Within PBEsol (partly with r²SCAN force constants) + T-matrix and Boltzmann transport, interstitial Fe in diamond cubic Si (space group Fd-3m) (neutral, 2 unpaired electrons) (remark: the same calculation in r2SCAN missed its lab check; leaves out scattering by the defect's spin or reorientation; from a small supercell, whose images affect the defect strongly) is found to have a lattice thermal conductivity κ$_L$ (300 K, 1e17 defects/cm³) of 131 W/(m·K), a κ$_L$ at 300 K with 1 × 10¹⁸ defects/cm³ of 129 W/(m·K), a lattice thermal conductivity at 300 K for a defect concentration of 1 × 10¹⁹ cm⁻³ of 117 W/(m·K), a lattice thermal conductivity κ$_L$ (300 K, 1e20 defects/cm³) of 77.7 W/(m·K) and a lattice thermal conductivity κ$_L$ (300 K, 1e21 defects/cm³) of 34.1 W/(m·K).
Nickel substituting for silicon (Ni$_\text{Si}$) in 3C-SiC (space group F-43m) (q = +2, without phonon-carrier scattering) was studied in r²SCAN + T-matrix and Boltzmann transport (remark: this method missed its lab check on dopants that give free carriers; the defect's scattering is probably a little low; may not be converged in the phonon mesh), where its lattice thermal conductivity κ$_L$ (300 K, 1e17 defects/cm³) equals 504 W/(m·K), its κ$_L$ at 300 K with 1 × 10¹⁸ defects/cm³ equals 492 W/(m·K), its lattice thermal conductivity at 300 K for a defect concentration of 1 × 10¹⁹ cm⁻³ equals 420 W/(m·K), its lattice thermal conductivity κ$_L$ (300 K, 1e20 defects/cm³) equals 250 W/(m·K) and its lattice thermal conductivity κ$_L$ (300 K, 1e21 defects/cm³) equals 110 W/(m·K).
Within r²SCAN + T-matrix and Boltzmann transport, Au on Mg's site in MgO (space group Fm-3m) (charge +1, 2 unpaired electrons, no free-carrier scattering, 1e20 defects/cm³) (remark: this method missed its lab check on dopants that give free carriers; the defect's scattering is probably a little low; leaves out scattering by the defect's spin or reorientation) is found to have a lattice thermal conductivity (T = 300 K, boundary mean free path Λ$_b$ = 20 nm) of 16.6 W/(m·K), a lattice thermal conductivity (T = 300 K, boundary mean free path Λ$_b$ = 100 nm) of 24.7 W/(m·K) and a lattice thermal conductivity (T = 300 K, boundary mean free path Λ$_b$ = 1000 nm) of 30.9 W/(m·K).
Within r²SCAN + T-matrix and Boltzmann transport, beryllium substituting for indium (Be$_\text{In}$) in rhombohedral GaInZnO$_4$ (space group R3m) (ordered approximant, charge state q = -1, with Be off-centering, 1 x 10^20 defects per cm³, electron–phonon scattering not included, orientational average) (remark: this method missed its lab check on dopants that give free carriers; the defect's scattering is probably a little low; the real, disordered material conducts heat much less well) is found to have a lattice thermal conductivity (T = 300 K, boundary mean free path Λ$_b$ = 20 nm) of 4.87 W/(m·K), a lattice thermal conductivity (T = 300 K, boundary mean free path Λ$_b$ = 100 nm) of 8.30 W/(m·K) and a lattice thermal conductivity (T = 300 K, boundary mean free path Λ$_b$ = 1000 nm) of 14.1 W/(m·K).